[DFT-r2SCAN] amorphous InGaZnO4, O atom (bonded to 2 In and 2 Ga; 2.71 Å from the defect) at an O vacancy (charge 0; the missing O was bonded to 3 In and 1 Zn; nearest metals In at 1.5 Å, In at 2.0 Å, In at 2.4 Å, Zn at 2.5 Å and Zn at 3.1 Å) (remark: such values missed their lab check; a learned potential made the glass): ¹⁷O quadrupole coupling C_Q (eQV_zz/h) = 2.07 MHz, η (EFG) = 0.34